Computed values

Within r2SCAN, a-HfO₂ covered by HfRu (remark: a learned potential made the glass; this method failed a lab check: effective work function on HfO₂) is found to have an effective work function of 3.732 eV.